Ni6Fe3Si3O16 (space group Pmm2) by r2SCAN => E_f -1.86 eV per atom
Ge5Sb2Te5 (space group Cm) by optB86b-vdW => E_f -0.06 eV per atom
CsCaCl3 (space group P63/mmc) by r²SCAN+rVV10 => E_f -2.67 eV per atom
PtCOCl2 (space group P-1) by r²SCAN+D4 => lattice energy 105.9 kJ mol⁻¹
LaCuZnP2 (space group P3m1) by r²SCAN+rVV10 => E_f -0.91 eV per atom
Bi4NiCoO8 (space group P4/n) by r2SCAN => ρ 8.62 g/cm3, E_hull (compound itself excluded from the hull) 38 meV atom⁻¹, cohesive energy per atom 4.17 eV per atom
Mo2O5 (space group C2/c) by r²SCAN+U => ρ 5.58 g/cm3, density of states at the Fermi level 0.179 per eV per atom
ThUCd6 (space group P-6m2) by PBE => net magnetic moment μ 0.00 μ_B/atom
FeTiF8 (space group Cmmm) by r²SCAN+U+rVV10 => average volume per atom 12.2 Å^3/atom
Cu2Ti2O5 (space group C2/m) by PBEsol, on the structure from HSE06, of the electrons alone => n (PBEsol) 2.787, birefringence Δn calculated with PBEsol 0.408
Li2SrS2 (space group P-3m1) by PBEsol, harmonic => softest optical mode frequency at q = 0 in GGA-PBEsol (negative if unstable) 157 cm-1, highest Γ-point phonon frequency without LO-TO splitting (PBEsol) 390 cm-1, PBEsol-calculated frequency of the lowest-lying cell-doubling phonon (negative for an unstable mode) 64 cm-1, largest imaginary phonon frequency from PBEsol (shown as negative, 0 if none) 0 cm-1, ω_max (PBEsol phonons) 459 cm-1, average phonon frequency (PBEsol) 235 cm-1
Cs2AuTaS4 (space group Fddd) by HSEsol => theoretical band gap 3.14 eV